DFT results

formula & case & method & remark & result \\
\hline
the reaction SiH2OCH(CH3)2* → CH3CH(CH3)O* + SiH2* on Si-terminated C49-TiSi2(021) (axes a < c < b) & - & optB88-vdW//rev-vdW-DF2 & not checked against measurements & ΔE$_{rxn}$ (species adsorbed separately) -0.35 eV \\
otherwise hydrogen-terminated Si(001) 2x1 surface & reaction SnCl4(g) → SnCl3* + Cl* (dissociative adsorption) at neighbouring atoms of two dimers in one row (bare Si and bare Si), 2.36 nm² cell & RPBE//r2SCAN+rVV10 & not checked against measurements & reaction energy relative to the separated reactants -2.42 eV \\
clean (111) facet of Cu & reaction Hf(OiPr)4 → Hf(OiPr)3* + OiPr* (Hf(OiPr)4 = tetraisopropoxohafnium), 1.48 nm² cell & RPBE//r2SCAN+rVV10 & not checked against measurements & adsorbed-product state energy with respect to the isolated reactants 1.57 eV \\
the reaction CO* → C* + O* on Rh(211) & - & rev-vdW-DF2 & not checked against measurements & ΔE$_{rxn}$ (species adsorbed separately) 0.45 eV \\
amorphous Si$_{3}$N$_{4}$ with surface densities of 4.3 NH$_{2}$ and 4.3 NH per nm² & reaction Ru(chd)(CO)3 → Ru(chd)(CO)2* + CO (Ru(chd)(CO)3 = tricarbonyl(1,3-cyclohexadiene)ruthenium) at a full inhibitor layer of acetic acid (bound by AcOH + NH2* → C2H3O2* + NH3; 4.3 per nm²), less one molecule per cell,, 1.16 nm² cell & ωB97M-V//r2SCAN+rVV10 & not checked against measurements; its edge-sharing tetrahedra may be unusually reactive; one patch of a glass that a learned potential made; the slab has a lower form & adsorbed-product state energy with respect to the isolated reactants 0.03 eV; ΔE$_{rxn}$ (separated reactants → separated products) 0.37 eV \\
CCHCCHCH(C)O* → CCHCCCH(C)O* + H* on Ru(10$\bar{1}$5) & - & RPBE//rev-vdW-DF2 & not checked against measurements & ΔE$_{rxn}$ (species adsorbed separately) 0.29 eV \\
dissociation of SiHI$_{2}$* into SiI$_{2}$* and H* on Si-terminated hexagonal MoSi$_{2}$(10$\bar{1}$1) & - & rev-vdW-DF2 & not checked against measurements; the surface itself rearranges; an adsorbate has partly split & ΔE$_{rxn}$ (species adsorbed separately) -0.48 eV \\
the reaction WO2* → WO* + O* on Si-terminated tetragonal WSi2(112) & - & RPBE//rev-vdW-DF2 & this method puts whole depositions too far uphill; the surface itself rearranges & ΔE$_{rxn}$ (species adsorbed separately) 0.11 eV \\
Mo(110) with 3.6 Cl per nm² on its terrace & etch step *MoCl2 + *Cl → MoCl3(g) (the Mo is an adatom, and takes Cl from the terrace), 1.12 nm² cell & RPBE//r2SCAN+rVV10 & not checked against measurements & ΔE$_{r}$ to the lowest-energy adsorbed product found 1.09 eV \\
OH-terminated amorphous Ta$_{2}$O$_{5}$ (4.7 OH nm⁻²) & reaction MoCl5 → MoCl4* + Cl* at a full inhibitor layer of acetic acid (bound by AcOH + OH* → C2H3O2* + H2O; 3.9 per nm²), 1.27 nm² cell & rev-vdW-DF2//r2SCAN+rVV10 & not checked against measurements; one patch of a glass that a learned potential made; the reference layer relaxed to a lower form; the slab has a lower form & adsorbed-product state energy with respect to the isolated reactants -0.55 eV \\
otherwise hydrogen-terminated 4H-SiC(0001) surface with steps one bilayer high & reaction SiCl2(g) → SiCl2* (addition to dangling bonds; the Si atom bridges the two sites) at an atom of a step's edge and the lower terrace's nearest (bare C and bare Si), 2.62 nm² cell & rev-vdW-DF2//r2SCAN+rVV10 & not checked against measurements & reaction energy relative to the separated reactants -3.77 eV \\
CH$_{3}$I(ads) → CH$_{3}$(ads) + I(ads) on Al-terminated θ-phase CuAl$_{2}$(001) & - & RPBE//rev-vdW-DF2 & not checked against measurements & ΔE$_{rxn}$ (species adsorbed separately) -1.57 eV \\
AlH(CH3)2Cl* + RhCl2* -> AlH(CH3)Cl* + Rh(CH3)Cl2* on Al/Rh-terminated RhAl (110) & - & RPBE//rev-vdW-DF2 & this method puts whole depositions too far uphill; a bond is so stretched that an adsorbate may be little more than its pieces & ΔE$_{rxn}$ (species adsorbed separately) -0.06 eV \\
hydroxylated low-cristobalite SiO$_{2}$(101) with 4.9 non-geminal silanols per nm² & etch step (*NH)2(*O)SiF + H(g) → (*NH)(*O)SiHF + *NH• (H• breaking the Si-N back bond, from the Si side; NH in place of two of the site's O neighbours), 1.63 nm² cell & rev-vdW-DF2//r2SCAN+rVV10 & not checked against measurements; the product is barely a minimum & reaction energy from the separated reactants to the product 1.08 eV \\
the reaction CH3CH2C(O)CHCCHC* → CH3CH2C(O)CHCCC* + H* on Ir(211) & - & optB88-vdW//rev-vdW-DF2 & not checked against measurements & ΔE$_{rxn}$ (species adsorbed separately) 0.17 eV \\
*Ta(CH$_{3}$)$_{2}$ → *Ta(CH$_{3}$) + *CH$_{3}$ on the Si-terminated (10$\bar{1}$2) facet of TaSi$_{2}$ & - & RPBE//rev-vdW-DF2 & this method puts whole depositions too far uphill & ΔE$_{rxn}$ (species adsorbed separately) -0.54 eV \\